Calculated properties

Within DFT-HSE06, Re on Li's site in ferroelectric LiNbO3 (space group R3c) (remark: spin-orbit coupling matters here, and is left out; less sure for a partly filled d or f shell; a charge may not be stable; the host's gap is unsure) is found to have a charge-state transition level (+4/+5) referenced to the VBM of 2.41 eV, a charge-state transition level (+4/+5) under the CBM of 2.72 eV, a charge-state transition level (+3/+4) referenced to the VBM of 2.60 eV and a charge-state transition level (+3/+4) under the CBM of 2.53 eV.

Within DFT-HSE06, the vacancy-silicon pair (V_{C}–Si_{C}) in 4H-SiC (energetically preferred configuration in each charge state) (remark: its two charges lie on unlike sites or axes; not checked against measurements) is found to have a charge-state transition level (0/+1) referenced to the VBM of 1.36 eV, a rate of change with pressure of ET − EV for the (+1/0) level of -4 meV/GPa and a d[EC − ε(+1/0)]/dP of 6 meV/GPa.

Within HISS, the phosphorus vacancy in GaP (gallium phosphide) (net spin moment: 0 μB for charge +1, 1 μB for charge 0) (remark: one charge is never the lowest (negative U); this method missed its lab check) is found to have a charge-state transition level (0/+1) referenced to the VBM of 1.64 eV and a charge-state transition level (0/+1) under the CBM of 0.90 eV.

Gold at the indium position in bixbyite In2O3 (space group Ia-3) (indium site having 6 oxygen neighbours, mean distance 2.18 Å, excess of spin-up over spin-down worth 0 μB at charge +2 and 1 μB at charge +1) was studied in HISS (remark: one charge is never the lowest (negative U); this method missed its lab check), where its charge-state transition level (+1/+2) referenced to the VBM equals 1.81 eV and its charge-state transition level (+1/+2) under the CBM equals 1.74 eV.

The selenium-sulfur pair (Se_{Si}–S_{Si}) in Si (net spin moment: 1 μB for charge +1, 0 μB for charge 0) was studied in DD-r²SCAN (remark: depends on the cell's size), where its charge-state transition level (0/+1) referenced to the VBM equals 0.97 eV and its charge-state transition level (0/+1) under the CBM equals 0.18 eV.

Within HISS, the sulfur-boron pair (S_{Ge}–B_{Ge}) in Ge (net spin moment: 0 μB for charge +1, 1 μB for charge 0) (remark: this method missed its lab check) is found to have a charge-state transition level (0/+1) referenced to the VBM of 0.52 eV and a charge-state transition level (0/+1) under the CBM of 0.54 eV.

Within HISS, the vacancy-hafnium pair (V_{O}–Hf_{Ga}) in beta-Ga2O3 (Ga site of CN 6 (mean Ga–O 2.00 Å) plus O site of CN 4 (mean O–Ga 2.01 Å), net spin 1 μB at charge +2, 0 μB at charge +1, metastable at charges +2 and +1) (remark: one charge is never the lowest (negative U); the pair isn't bound at some charges; this method missed its lab check) is found to have a charge-state transition level (+1/+2) referenced to the VBM of 2.99 eV and a charge-state transition level (+1/+2) under the CBM of 2.40 eV.

Within HISS, a zinc substitutional in diamond (C) (net spin moment: 2 μB for charge 0, 1 μB for charge -1) (remark: the spin is unsure; this method missed its lab check) is found to have a charge-state transition level (-1/0) referenced to the VBM of 2.20 eV and a charge-state transition level (-1/0) under the CBM of 3.82 eV.

Within DD-r²SCAN, iron at the lanthanum position in hexagonal La2O3 (space group P-3m1) (net spin moment: 6 μB for charge +1, 5 μB for charge 0) (remark: the host itself traps this carrier about as well) is found to have a charge-state transition level (0/+1) referenced to the VBM of 1.23 eV and a charge-state transition level (0/+1) under the CBM of 4.80 eV.

Cobalt at the zirconium position in HfZrO4 (hafnium zirconium oxide) (space group P-1) (ordered alloy) was studied in DD-RSH-CAM (remark: less sure for a partly filled d or f shell; a charge may not be stable; this method missed its lab check), where its charge-state transition level (0/+1) referenced to the VBM equals 1.47 eV, its charge-state transition level (0/+1) under the CBM equals 5.06 eV, its charge-state transition level (-1/0) referenced to the VBM equals 1.53 eV and its charge-state transition level (-1/0) under the CBM equals 5.00 eV.

Carbon at the oxygen position in polar orthorhombic HfO2 (space group Pca21) (on O bonded to 4 Hf at 2.18 Å on average, magnetization 0 μB per cell at charge +6 and 1 μB per cell at charge +5, not the lowest-energy form at charge +6) was studied in DD-r²SCAN (remark: it has rearranged away from the named sites; one charge is never the lowest (negative U); an unsure charge correction; a lower structure may be missing), where its charge-state transition level (+5/+6) referenced to the VBM equals 2.25 eV and its charge-state transition level (+5/+6) under the CBM equals 4.63 eV.

Chromium at the gallium position in cubic Ga3AlP4 (gallium aluminum phosphide) (space group P-43m) (ordered alloy) was studied in DD-RSH-CAM (remark: less sure for a partly filled d or f shell; this method missed its lab check), where its charge-state transition level (0/+1) referenced to the VBM equals 0.22 eV, its charge-state transition level (0/+1) under the CBM equals 2.16 eV, its charge-state transition level (-1/0) referenced to the VBM equals 0.82 eV and its charge-state transition level (-1/0) under the CBM equals 1.56 eV.

Within G₀W₀@r²SCAN + r²SCAN relaxation energies, zirconium at the lanthanum position in rhombohedral perovskite LaAlO3 (remark: less sure for a partly filled d or f shell; r2SCAN misplaces the host's 4f levels; a charge may not be stable; the host's gap may be too narrow; a doubtful quasiparticle; not converged with the cell's size; not checked against measurements) is found to have a charge-state transition level (-1/0) referenced to the VBM of 5.72 eV.

Iron at the lead position in orthorhombic perovskite PbZrO3 (space group Pbam) (4g Wyckoff position, first coordination shell of 4 oxygen atoms at an average distance of 2.50 Å) was studied in DFT-HSE06 (remark: less sure for a partly filled d or f shell; the host's gap is unsure; this method missed its lab check), where its charge-state transition level (+1/+2) referenced to the VBM equals 0.63 eV, its charge-state transition level (+1/+2) under the CBM equals 3.29 eV, its charge-state transition level (0/+1) referenced to the VBM equals 1.60 eV, its charge-state transition level (0/+1) under the CBM equals 2.32 eV, its charge-state transition level (-1/0) referenced to the VBM equals 3.40 eV and its charge-state transition level (-1/0) under the CBM equals 0.52 eV.

Within HSE06 + a hydrogenic model with r²SCAN's band mass, interstitial K in GaAlSb2 (space group P-4m2) (an ordered alloy) (remark: a lower state may be missing; spin-orbit coupling matters here, and is left out; this method missed its lab check) is found to have a charge-state transition level (0/+1) referenced to the VBM of 1.08 eV and a charge-state transition level (0/+1) under the CBM of 0.01 eV.

Carbon at the oxygen position in α-Al2O3 (space group R-3c) (net spin moment: 1 μB for charge +3, 0 μB for charge +2) was studied in HISS (remark: it has rearranged away from the named sites; this method missed its lab check), where its charge-state transition level (+2/+3) referenced to the VBM equals 3.00 eV and its charge-state transition level (+2/+3) under the CBM equals 6.45 eV.

The zirconium-arsenic pair (Zr_{Si}–As_{Si}) in alpha-quartz SiO2 (space group P3221) (net spin moment: 0 μB for charge +1, 1 μB for charge 0) was studied in HISS (remark: one charge is never the lowest (negative U); this method missed its lab check), where its charge-state transition level (0/+1) referenced to the VBM equals 5.19 eV and its charge-state transition level (0/+1) under the CBM equals 3.78 eV.

Within G₀W₀@r²SCAN + r²SCAN+rVV10 relaxation energies, bismuth at the magnesium position in cubic Mg3CdTe4 (magnesium cadmium telluride) (space group P-43m) (ordered alloy) (remark: spin-orbit coupling matters here, and is left out; the host's gap may be too narrow; not converged with the cell's size; not checked against measurements) is found to have a charge-state transition level (0/+1) referenced to the VBM of 2.22 eV and a charge-state transition level (-1/0) referenced to the VBM of 2.64 eV.

Within HISS, a vacancy of Ti in anatase TiO2 (space group I41/amd) (net spin 0 μB at charge -2 and 1 μB at charge -3, in a metastable form at charge -2) (remark: one charge is never the lowest (negative U); this method missed its lab check) is found to have a charge-state transition level (-3/-2) referenced to the VBM of 2.03 eV and a charge-state transition level (-3/-2) under the CBM of 2.44 eV.

Within HSE06 on r²SCAN geometries, an additional Ag atom in porous low-k organosilicate (SiCOH) containing two CH3 groups for every three Si (mean over the most stable site of each cell) (remark: not checked against measurements; the glass is a bond-switching model; this method may prefer other sites; inside a band) is found to have a charge-state transition level (+1/+2) referenced to the VBM of -0.36 eV.

an extra Ti atom in organosilicate glass (SiCOH) with one methyl group to each Si (mean over cells' lowest sites) was studied in DFT-r2SCAN (remark: not checked against measurements; the glass is a bond-switching model), where its charge-state transition level (+1/+2) referenced to the VBM equals 2.29 eV and its charge-state transition level (0/+1) referenced to the VBM equals 3.14 eV.

Within G₀W₀@r²SCAN + r²SCAN relaxation energies, a carbon interstitial in monoclinic Al7BN8 (space group Cm) (ordered alloy) (remark: a lower state may be missing; the host's gap may be too narrow; not converged with the cell's size; not checked against measurements) is found to have a charge-state transition level (+1/+2) referenced to the VBM of 2.76 eV and a charge-state transition level (0/+1) referenced to the VBM of 2.98 eV.

Within DD-RSH-CAM, tin at the indium position in cubic InAl3As4 (indium aluminum arsenide) (space group P-43m) (ordered alloy) (remark: a less sure level; may be too deep; a charge may not be stable; this method missed its lab check) is found to have a charge-state transition level (0/+1) referenced to the VBM of 2.07 eV, a charge-state transition level (0/+1) under the CBM of 0.18 eV, a charge-state transition level (-1/0) referenced to the VBM of 2.17 eV and a charge-state transition level (-1/0) under the CBM of 0.09 eV.

C on O's site next to Ge on Zr's site in monoclinic ZrO2 (space group P21/c) (in its lowest form at each charge) was studied in DD-r²SCAN (remark: its two charges lie on unlike sites or axes; not checked against measurements), where its charge-state transition level (-2/+2) referenced to the VBM equals 3.67 eV, its rate of change with pressure of ET − EV for the (+2/-2) level equals 6 meV/GPa and its d[EC − ε(+2/-2)]/dP equals -4 meV/GPa.